Relaxed structures from a DFT study of P on S's site at the Zn core of the 30° Shockley partial in ZnS (F-43m)

They can include metastable forms and reference structures, such as a clean host or a free molecule. Learned potentials proposed many of the starting structures, and made any amorphous part.

The defect in the dipole's cell (PS287Zn288, charge +1), relaxed in r2SCAN:
576
Lattice="20.4859 -18.6917 0.9476 19.2474 18.6917 -1.1336 0 0 15.2456" pbc="T T T"
Zn 12.67 9.682 -0.463
Zn 25.894 9.752 -0.526
S 12.695 12.026 -0.462
S 25.888 12.071 -0.491
S 21.546 5.832 -0.361
Zn 17.109 6.585 -0.364
Zn 23.729 6.631 -0.421
S 17.095 8.921 -0.401
S 23.705 8.955 -0.442
Zn 19.295 9.71 -0.396
S 19.311 12.044 -0.381
Zn 14.906 12.807 -0.394
Zn 21.508 12.84 -0.408
Zn 21.613 3.505 -0.273
S 21.554 15.173 -0.345
Zn 17.172 15.94 -0.31
S 24.007 -0.397 -0.065
Zn 19.617 0.387 -0.072
Zn 26.142 0.445 -0.104
S 11.012 -0.567 0.013
S 17.442 -0.404 -0.033
Zn 13.096 0.375 -0.039
S 22.006 -3.501 0.097
Zn 17.578 -2.732 0.116
Zn 24.204 -2.734 0.111
S 15.396 -3.522 0.213
S 28.754 -3.43 0.207
Zn 15.449 -5.851 0.271
Zn 28.743 -5.805 0.294
S 13.265 -6.653 0.408
Zn 11.037 -2.833 0.378
Zn 8.842 -5.869 0.545
Zn 31.007 -2.754 0.516
S 8.838 -3.55 0.611
S 35.444 -3.543 0.617
Zn 4.504 -2.716 0.737
S 37.784 -0.411 0.748
Zn 9.032 0.395 0.742
S 31.202 -0.393 0.812
Zn 35.599 0.378 0.778
S 4.61 -0.379 0.858
Zn 2.43 0.411 0.91
S 35.752 2.711 0.977
S 9.313 2.696 1.142
Zn 4.821 3.529 1.074
Zn 31.472 3.585 1.097
S 31.442 5.891 1.183
Zn 7.107 6.627 1.22
Zn 29.271 0.611 1.308
S 29.252 2.865 1.355
Zn 11.569 3.398 1.424
S 11.557 5.761 1.4
Zn 27.017 6.687 1.365
S 27.006 8.997 1.372
Zn 24.802 12.859 1.426
S 18.232 5.816 1.55
S 24.845 5.863 1.486
Zn 13.768 6.551 1.49
Zn 20.426 6.605 1.542
S 13.775 8.898 1.451
S 20.405 8.937 1.509
Zn 15.981 9.687 1.501
Zn 22.599 9.733 1.469
S 16.006 12.028 1.512
S 22.607 12.063 1.491
Zn 18.211 12.818 1.529
S 16.104 2.698 1.605
S 22.728 2.721 1.644
Zn 18.301 3.484 1.636
Zn 24.885 3.544 1.567
S 18.264 15.155 1.589
Zn 20.467 15.959 1.569
S 20.732 -0.401 1.842
S 27.321 -0.376 1.828
Zn 22.899 0.398 1.825
S 14.118 -0.415 1.934
Zn 16.304 0.376 1.851
S 23.09 -15.946 2.013
S 18.694 -3.513 2.023
S 25.358 -3.481 2.037
Zn 20.882 -2.733 1.994
Zn 18.704 -15.179 2.05
S 18.766 -12.845 2.126
S 25.375 -12.824 2.101
Zn 20.968 -12.055 2.093
S 20.989 -9.717 2.12
Zn 23.194 -8.939 2.118
S 23.188 -6.597 2.091
Zn 18.755 -5.844 2.101
Zn 25.395 -5.831 2.121
Zn 14.276 -2.743 2.108
Zn 27.575 -2.74 2.076
Zn 14.407 -12.06 2.211
S 27.621 -9.717 2.176
Zn 16.589 -8.954 2.174
S 16.562 -6.626 2.168
S 29.851 -6.602 2.221
S 14.394 -9.743 2.262
Zn 29.838 -8.963 2.27
Zn 12.145 -5.864 2.309
S 12.099 -3.536 2.318
Zn 9.967 -8.946 2.392
S 9.947 -6.628 2.44
Zn 32.079 -5.873 2.38
S 32.117 -3.52 2.439
Zn 34.354 -2.767 2.526
Zn 7.798 -2.728 2.544
S 5.592 -3.503 2.627
S 7.938 -0.39 2.654
S 34.5 -0.422 2.69
Zn 5.749 0.413 2.749
Zn 32.361 0.422 2.711
Zn 38.883 0.392 2.659
S 1.332 -0.394 2.802
Zn 34.697 3.514 2.892
S 5.94 2.744 2.972
S 32.486 2.737 2.999
Zn 8.177 3.495 3.035
S 8.216 5.837 3.128
Zn 30.345 6.665 3.1
S 10.455 8.925 3.243
Zn 28.126 3.625 3.273
S 28.137 5.92 3.255
Zn 10.444 6.568 3.286
Zn 12.669 9.688 3.345
Zn 25.892 9.751 3.288
S 12.693 12.036 3.345
S 25.886 12.069 3.323
S 12.737 2.649 3.389
S 14.899 5.79 3.408
Zn 17.103 6.579 3.447
Zn 23.727 6.633 3.394
S 17.093 8.917 3.411
S 23.704 8.956 3.371
Zn 19.294 9.708 3.415
S 19.311 12.043 3.431
Zn 14.909 12.805 3.418
Zn 21.508 12.84 3.403
S 26.005 2.747 3.476
Zn 14.949 3.452 3.487
Zn 21.613 3.506 3.541
S 21.544 5.833 3.451
S 21.556 15.174 3.464
Zn 17.178 15.938 3.503
S 19.433 2.712 3.555
S 24.024 -0.397 3.745
Zn 19.62 0.387 3.729
Zn 26.163 0.438 3.711
S 17.448 -0.408 3.75
Zn 13.015 0.358 3.845
S 19.788 -15.964 3.95
Zn 21.993 -15.165 3.922
S 22.009 -3.499 3.911
Zn 17.575 -2.736 3.919
Zn 24.209 -2.735 3.926
S 22.065 -12.829 3.995
Zn 17.68 -12.061 4.04
Zn 24.273 -12.046 4.006
S 24.305 -9.704 4.027
Zn 19.885 -8.947 4.029
S 19.866 -6.611 4.009
S 26.527 -6.582 4.039
Zn 22.066 -5.838 3.992
S 15.394 -3.528 4.005
S 28.754 -3.437 4.025
S 15.479 -12.85 4.111
S 17.685 -9.729 4.077
Zn 26.517 -8.934 4.075
Zn 15.45 -5.855 4.074
Zn 28.743 -5.815 4.112
Zn 13.286 -8.974 4.169
S 13.265 -6.657 4.185
S 11.075 -9.715 4.283
Zn 11.028 -2.834 4.282
Zn 31.001 -2.769 4.342
Zn 8.84 -5.873 4.363
S 8.83 -3.556 4.439
S 35.447 -3.544 4.432
Zn 4.505 -2.712 4.544
S 11.022 -0.556 4.579
S 4.62 -0.375 4.638
S 31.191 -0.398 4.601
S 37.792 -0.413 4.561
Zn 8.944 0.415 4.626
Zn 35.616 0.38 4.603
Zn 2.438 0.412 4.705
S 35.755 2.712 4.789
Zn 4.826 3.528 4.877
Zn 31.473 3.596 4.922
S 9.291 2.714 4.959
S 31.443 5.898 4.993
Zn 7.11 6.622 5.03
Zn 29.272 0.618 5.149
S 29.258 2.868 5.172
Zn 11.557 3.397 5.242
S 11.554 5.761 5.211
Zn 27.02 6.669 5.175
S 27.004 8.981 5.181
Zn 24.795 12.856 5.238
S 24.845 5.854 5.296
Zn 13.765 6.552 5.3
S 13.774 8.899 5.258
S 20.404 8.938 5.321
Zn 15.981 9.687 5.313
Zn 22.597 9.732 5.281
S 16.006 12.028 5.325
S 22.602 12.061 5.303
Zn 18.212 12.818 5.341
S 16.115 2.701 5.414
Zn 18.306 3.492 5.446
Zn 24.892 3.535 5.379
S 18.233 5.821 5.361
Zn 20.427 6.608 5.353
S 18.267 15.156 5.403
Zn 20.472 15.961 5.381
S 22.731 2.718 5.454
S 27.328 -0.383 5.643
Zn 22.903 0.394 5.637
S 14.23 -0.432 5.726
S 20.728 -0.398 5.654
Zn 16.375 0.383 5.654
S 23.094 -15.946 5.82
S 18.686 -3.507 5.834
S 25.361 -3.482 5.85
Zn 20.878 -2.729 5.804
Zn 18.709 -15.178 5.864
S 18.767 -12.845 5.938
S 25.376 -12.826 5.909
Zn 20.97 -12.054 5.906
S 20.99 -9.718 5.932
Zn 23.195 -8.939 5.931
S 23.19 -6.598 5.902
Zn 18.751 -5.84 5.912
Zn 25.396 -5.832 5.936
Zn 14.3 -2.757 5.92
Zn 27.578 -2.748 5.903
Zn 14.407 -12.046 6.026
S 27.621 -9.721 5.988
Zn 16.585 -8.948 5.987
S 16.555 -6.619 5.98
S 29.851 -6.606 6.036
S 14.386 -9.727 6.074
Zn 29.838 -8.966 6.084
Zn 12.168 -5.946 6.116
S 12.164 -3.648 6.124
Zn 9.96 -8.959 6.203
Zn 32.078 -5.876 6.195
S 9.948 -6.645 6.251
S 32.116 -3.523 6.25
Zn 34.352 -2.766 6.341
S 5.572 -3.51 6.439
Zn 7.767 -2.719 6.358
S 7.812 -0.386 6.488
S 34.5 -0.42 6.493
Zn 32.362 0.429 6.528
Zn 38.899 0.391 6.472
S 1.351 -0.392 6.611
Zn 5.665 0.428 6.574
Zn 34.699 3.518 6.707
S 32.489 2.742 6.81
S 5.923 2.752 6.789
Zn 8.166 3.493 6.857
S 8.213 5.834 6.944
Zn 30.344 6.668 6.916
Zn 28.136 3.613 7.106
S 28.14 5.912 7.068
Zn 10.442 6.564 7.098
S 10.454 8.919 7.055
Zn 25.893 9.751 7.094
S 25.888 12.07 7.131
S 12.76 2.667 7.194
S 14.904 5.802 7.218
Zn 23.727 6.631 7.203
S 17.094 8.921 7.223
S 23.705 8.955 7.18
Zn 12.669 9.683 7.156
Zn 19.294 9.71 7.228
S 12.693 12.028 7.154
S 19.31 12.045 7.244
Zn 14.904 12.808 7.23
Zn 21.507 12.841 7.217
S 26.01 2.741 7.288
Zn 14.963 3.467 7.293
Zn 21.612 3.505 7.349
S 21.544 5.832 7.261
Zn 17.108 6.585 7.26
S 21.554 15.174 7.28
Zn 17.171 15.939 7.315
S 19.431 2.712 7.366
Zn 26.183 0.433 7.539
S 11.011 -0.567 7.636
S 17.442 -0.403 7.589
S 24.035 -0.397 7.553
Zn 13.095 0.375 7.583
Zn 19.617 0.388 7.55
Zn 21.999 -15.167 7.732
S 22.009 -3.499 7.718
Zn 17.578 -2.732 7.738
Zn 24.208 -2.735 7.739
S 19.794 -15.965 7.76
S 22.067 -12.831 7.806
Zn 24.276 -12.05 7.817
S 24.305 -9.708 7.839
Zn 19.885 -8.946 7.839
S 19.866 -6.611 7.817
Zn 22.065 -5.837 7.802
S 15.396 -3.522 7.835
S 28.755 -3.441 7.843
S 15.48 -12.848 7.919
Zn 17.681 -12.06 7.852
S 17.685 -9.728 7.885
Zn 26.517 -8.936 7.886
S 26.526 -6.585 7.851
Zn 15.449 -5.851 7.893
Zn 28.744 -5.816 7.929
Zn 13.286 -8.97 7.997
S 13.265 -6.653 8.03
Zn 11.037 -2.834 8.001
S 11.075 -9.712 8.096
Zn 8.842 -5.87 8.168
S 8.837 -3.551 8.233
S 35.441 -3.543 8.246
Zn 31.007 -2.762 8.166
Zn 4.504 -2.716 8.361
S 31.209 -0.406 8.378
S 37.794 -0.412 8.365
Zn 9.031 0.395 8.365
Zn 35.617 0.383 8.416
S 4.61 -0.379 8.481
Zn 2.43 0.41 8.536
S 35.76 2.717 8.6
Zn 4.82 3.527 8.698
Zn 31.473 3.596 8.744
S 9.313 2.696 8.764
S 31.442 5.901 8.804
Zn 7.106 6.622 8.843
S 29.263 2.855 9.001
Zn 11.569 3.398 9.047
S 11.556 5.76 9.022
Zn 27.018 6.682 8.978
S 27.007 8.993 8.988
Zn 24.801 12.859 9.049
Zn 29.331 0.594 9.082
S 24.846 5.857 9.103
Zn 13.766 6.552 9.112
S 13.773 8.899 9.071
S 20.405 8.937 9.132
Zn 15.979 9.689 9.125
Zn 22.598 9.733 9.091
S 16.003 12.029 9.137
S 22.607 12.063 9.114
S 16.103 2.698 9.227
Zn 24.891 3.537 9.186
S 18.231 5.816 9.172
Zn 20.426 6.605 9.165
Zn 18.207 12.819 9.153
S 18.26 15.156 9.215
Zn 20.463 15.958 9.194
S 22.731 2.719 9.261
Zn 18.3 3.484 9.258
Zn 22.906 0.395 9.44
S 20.737 -0.401 9.46
S 27.338 -0.385 9.467
Zn 16.303 0.376 9.473
S 23.089 -15.947 9.636
S 18.694 -3.511 9.645
Zn 20.883 -2.732 9.616
S 14.118 -0.415 9.556
Zn 18.711 -15.177 9.674
S 18.768 -12.843 9.749
S 25.373 -12.828 9.724
Zn 20.97 -12.054 9.716
S 20.989 -9.717 9.743
Zn 23.193 -8.94 9.741
S 23.186 -6.599 9.713
Zn 18.756 -5.843 9.723
Zn 25.393 -5.833 9.747
S 25.355 -3.484 9.66
Zn 27.577 -2.754 9.726
Zn 14.276 -2.743 9.731
Zn 14.409 -12.055 9.841
S 27.618 -9.724 9.799
Zn 16.59 -8.951 9.798
S 16.563 -6.624 9.79
S 29.848 -6.617 9.848
S 14.395 -9.738 9.885
Zn 29.836 -8.971 9.895
Zn 12.145 -5.864 9.932
S 12.099 -3.536 9.941
Zn 9.967 -8.947 10.016
Zn 32.075 -5.879 10.004
S 9.947 -6.629 10.063
S 32.108 -3.546 10.065
S 5.592 -3.503 10.25
Zn 34.326 -2.755 10.153
Zn 7.798 -2.729 10.167
S 7.937 -0.39 10.277
S 34.505 -0.414 10.292
Zn 38.878 0.39 10.289
S 1.329 -0.394 10.426
Zn 5.748 0.412 10.373
Zn 32.342 0.42 10.411
Zn 34.703 3.526 10.521
S 5.939 2.742 10.596
S 32.508 2.766 10.617
Zn 8.177 3.493 10.659
Zn 30.346 6.666 10.73
S 8.215 5.833 10.751
Zn 28.124 3.642 10.908
S 28.133 5.936 10.873
Zn 10.443 6.564 10.909
S 10.454 8.919 10.867
Zn 25.894 9.749 10.906
S 25.887 12.068 10.944
S 12.737 2.649 11.012
S 14.898 5.79 11.031
Zn 23.73 6.63 11.012
S 17.092 8.917 11.033
S 23.705 8.954 10.991
Zn 12.668 9.685 10.969
Zn 19.293 9.708 11.039
S 12.691 12.028 10.969
Zn 14.9 12.813 11.041
Zn 21.507 12.84 11.026
S 26.002 2.746 11.093
Zn 14.948 3.452 11.11
S 21.546 5.831 11.072
Zn 17.103 6.58 11.07
S 19.31 12.043 11.054
S 21.555 15.174 11.087
Zn 17.164 15.94 11.127
S 19.434 2.711 11.176
Zn 21.615 3.504 11.159
Zn 19.621 0.386 11.347
Zn 26.158 0.433 11.342
S 17.448 -0.408 11.371
S 24.015 -0.399 11.362
Zn 21.991 -15.168 11.546
S 22.006 -3.5 11.533
Zn 17.576 -2.736 11.541
Zn 13.016 0.358 11.468
S 19.787 -15.966 11.574
S 22.063 -12.832 11.618
Zn 24.271 -12.05 11.629
S 19.865 -6.611 11.632
Zn 22.065 -5.838 11.615
S 15.394 -3.527 11.627
S 28.736 -3.474 11.65
Zn 24.206 -2.735 11.551
S 15.488 -12.838 11.736
Zn 17.686 -12.055 11.665
S 17.687 -9.725 11.7
S 24.3 -9.71 11.65
Zn 19.887 -8.945 11.652
Zn 26.511 -8.944 11.698
S 26.516 -6.597 11.662
Zn 15.451 -5.854 11.697
Zn 28.732 -5.825 11.737
Zn 13.286 -8.973 11.794
S 13.266 -6.656 11.808
S 11.076 -9.712 11.907
Zn 11.028 -2.835 11.905
Zn 8.841 -5.874 11.986
Zn 30.984 -2.687 11.964
S 8.83 -3.556 12.062
S 35.435 -3.539 12.054
Zn 4.504 -2.713 12.167
S 11.022 -0.557 12.201
P 31.13 -0.403 12.165
S 37.78 -0.412 12.186
Zn 8.945 0.414 12.249
Zn 35.589 0.366 12.231
S 4.617 -0.376 12.262
Zn 2.434 0.41 12.33
S 35.754 2.706 12.415
Zn 4.824 3.526 12.501
Zn 31.46 3.577 12.549
S 9.291 2.713 12.583
S 31.442 5.894 12.618
Zn 29.243 0.634 12.688
Zn 7.109 6.618 12.654
S 29.227 2.906 12.804
S 11.554 5.76 12.835
Zn 27.018 6.679 12.795
S 27.003 8.99 12.803
Zn 11.557 3.396 12.866
S 24.845 5.856 12.916
Zn 13.765 6.552 12.924
S 13.774 8.898 12.883
S 20.405 8.937 12.943
Zn 15.979 9.688 12.935
Zn 22.599 9.73 12.902
S 16.005 12.029 12.945
S 22.603 12.059 12.925
Zn 24.796 12.854 12.86
S 16.116 2.702 13.036
Zn 24.889 3.536 12.994
S 18.235 5.821 12.983
Zn 20.429 6.607 12.975
Zn 18.209 12.82 12.963
S 18.264 15.157 13.023
Zn 20.469 15.961 13.003
S 22.728 2.718 13.075
Zn 18.308 3.491 13.067
S 14.231 -0.431 13.349
S 20.721 -0.399 13.275
S 27.288 -0.36 13.278
Zn 16.376 0.383 13.276
Zn 22.895 0.393 13.253
S 23.092 -15.948 13.444
Zn 20.876 -2.731 13.427
Zn 18.702 -15.182 13.489
S 25.375 -12.828 13.532
Zn 20.969 -12.056 13.529
S 23.187 -6.599 13.526
Zn 18.75 -5.84 13.535
S 18.685 -3.508 13.457
S 25.356 -3.481 13.473
Zn 14.3 -2.757 13.543
Zn 27.574 -2.716 13.499
S 18.768 -12.847 13.562
S 20.99 -9.719 13.555
S 27.619 -9.726 13.611
Zn 16.584 -8.948 13.61
Zn 23.193 -8.94 13.554
S 16.555 -6.619 13.604
Zn 25.394 -5.829 13.556
Zn 14.402 -12.048 13.651
S 14.387 -9.727 13.697
Zn 29.836 -8.97 13.707
S 29.849 -6.615 13.659
Zn 12.169 -5.945 13.74
S 12.165 -3.647 13.747
Zn 9.962 -8.958 13.827
Zn 32.078 -5.878 13.82
S 9.949 -6.644 13.874
S 32.115 -3.547 13.876
Zn 34.33 -2.755 13.963
Zn 7.767 -2.72 13.98
Zn 32.275 0.392 14.028
S 5.573 -3.511 14.061
S 7.812 -0.387 14.111
S 34.473 -0.414 14.13
Zn 38.888 0.388 14.095
S 1.345 -0.391 14.235
Zn 5.665 0.428 14.196
Zn 34.68 3.507 14.325
S 32.485 2.724 14.436
S 5.923 2.752 14.412
Zn 8.166 3.494 14.481
Zn 30.347 6.666 14.536
S 8.213 5.835 14.568
Zn 28.116 3.644 14.712
S 28.132 5.939 14.697
Zn 10.442 6.565 14.722
S 10.455 8.92 14.68
S 12.761 2.668 14.817
S 14.905 5.801 14.841
S 25.995 2.757 14.914
Zn 14.964 3.467 14.916
S 19.432 2.712 14.99
S 19.791 -15.967 15.385
Zn 21.996 -15.168 15.356
S 22.066 -12.831 15.43
Zn 24.275 -12.049 15.44
S 19.865 -6.613 15.44
Zn 22.064 -5.838 15.424
S 15.479 -12.853 15.541
Zn 17.678 -12.063 15.473
S 17.684 -9.731 15.507
S 24.305 -9.707 15.462
Zn 19.884 -8.948 15.462
Zn 26.517 -8.933 15.507
S 26.528 -6.581 15.472
Zn 13.286 -8.97 15.62
S 11.076 -9.712 15.721
